PbInSrH (No. 156) (element: Sr) was studied in PBEsol, harmonic, where its PBEsol frequency of the lowest zone-center optical mode (imaginary shown as negative) equals 88 1/cm, its highest Γ-point phonon frequency without LO-TO splitting (PBEsol) equals 1086 1/cm, its lowest phonon frequency at cell-doubling q-points (PBEsol, negative if imaginary) equals 24 1/cm, its PBEsol frequency of the most unstable phonon mode (negative, or 0 if no mode is unstable) equals 0 1/cm, its maximum lattice vibrational frequency at the PBEsol level equals 1168 1/cm and its PBEsol mean phonon frequency ⟨ω⟩ equals 242 1/cm.

TlLiI2 (No. 140) (element: Tl) was studied in PBEsol, harmonic, where its PBEsol frequency of the lowest zone-center optical mode (imaginary shown as negative) equals 24 1/cm, its highest Γ-point phonon frequency without LO-TO splitting (PBEsol) equals 295 1/cm, its lowest phonon frequency at cell-doubling q-points (PBEsol, negative if imaginary) equals 20 1/cm, its PBEsol frequency of the most unstable phonon mode (negative, or 0 if no mode is unstable) equals 0 1/cm, its maximum lattice vibrational frequency at the PBEsol level equals 313 1/cm and its PBEsol mean phonon frequency ⟨ω⟩ equals 102 1/cm.

Within PBEsol, harmonic, RbPH2 (No. 11) (element: Rb) is found to have a PBEsol frequency of the lowest zone-center optical mode (imaginary shown as negative) of 37 1/cm, a highest Γ-point phonon frequency without LO-TO splitting (PBEsol) of 2257 1/cm, a lowest phonon frequency at cell-doubling q-points (PBEsol, negative if imaginary) of 22 1/cm, a PBEsol frequency of the most unstable phonon mode (negative, or 0 if no mode is unstable) of 0 1/cm, a maximum lattice vibrational frequency at the PBEsol level of 2262 1/cm and a PBEsol mean phonon frequency ⟨ω⟩ of 571 1/cm.

RbSbCl6 (No. 148) (element: Rb) was studied in PBEsol, harmonic, where its PBEsol frequency of the lowest zone-center optical mode (imaginary shown as negative) equals 30 1/cm, its highest Γ-point phonon frequency without LO-TO splitting (PBEsol) equals 320 1/cm, its lowest phonon frequency at cell-doubling q-points (PBEsol, negative if imaginary) equals 11 1/cm, its PBEsol frequency of the most unstable phonon mode (negative, or 0 if no mode is unstable) equals 0 1/cm, its maximum lattice vibrational frequency at the PBEsol level equals 344 1/cm and its PBEsol mean phonon frequency ⟨ω⟩ equals 146 1/cm.

In2BaTe4 (No. 97) (element: Ba) was studied in PBEsol, harmonic, where its PBEsol frequency of the lowest zone-center optical mode (imaginary shown as negative) equals 29 1/cm, its highest Γ-point phonon frequency without LO-TO splitting (PBEsol) equals 188 1/cm, its lowest phonon frequency at cell-doubling q-points (PBEsol, negative if imaginary) equals 26 1/cm, its PBEsol frequency of the most unstable phonon mode (negative, or 0 if no mode is unstable) equals 0 1/cm, its maximum lattice vibrational frequency at the PBEsol level equals 189 1/cm and its PBEsol mean phonon frequency ⟨ω⟩ equals 93 1/cm.

Within PBEsol, harmonic, Cu3TeS3Br (No. 160) (element: Cu) is found to have a PBEsol frequency of the lowest zone-center optical mode (imaginary shown as negative) of 64 1/cm, a highest Γ-point phonon frequency without LO-TO splitting (PBEsol) of 341 1/cm, a lowest phonon frequency at cell-doubling q-points (PBEsol, negative if imaginary) of 33 1/cm, a PBEsol frequency of the most unstable phonon mode (negative, or 0 if no mode is unstable) of 0 1/cm, a maximum lattice vibrational frequency at the PBEsol level of 352 1/cm and a PBEsol mean phonon frequency ⟨ω⟩ of 165 1/cm.

AgCsTe (No. 129) (element: Ag) was studied in PBEsol, harmonic, where its PBEsol frequency of the lowest zone-center optical mode (imaginary shown as negative) equals -8 1/cm, its highest Γ-point phonon frequency without LO-TO splitting (PBEsol) equals 113 1/cm, its lowest phonon frequency at cell-doubling q-points (PBEsol, negative if imaginary) equals -9 1/cm, its PBEsol frequency of the most unstable phonon mode (negative, or 0 if no mode is unstable) equals -9 1/cm and its maximum lattice vibrational frequency at the PBEsol level equals 119 1/cm.

Within PBEsol, harmonic, CsRbP2H4 (Pm) (element: Rb) is found to have a PBEsol frequency of the lowest zone-center optical mode (imaginary shown as negative) of 31 1/cm, a highest Γ-point phonon frequency without LO-TO splitting (PBEsol) of 2260 1/cm, a lowest phonon frequency at cell-doubling q-points (PBEsol, negative if imaginary) of 18 1/cm, a PBEsol frequency of the most unstable phonon mode (negative, or 0 if no mode is unstable) of 0 1/cm, a maximum lattice vibrational frequency at the PBEsol level of 2264 1/cm and a PBEsol mean phonon frequency ⟨ω⟩ of 564 1/cm.

Within PBEsol, harmonic, Ba3SbN (R3m) (element: Ba) is found to have a PBEsol frequency of the lowest zone-center optical mode (imaginary shown as negative) of 27 1/cm, a highest Γ-point phonon frequency without LO-TO splitting (PBEsol) of 231 1/cm, a lowest phonon frequency at cell-doubling q-points (PBEsol, negative if imaginary) of -5 1/cm and a maximum lattice vibrational frequency at the PBEsol level of 390 1/cm.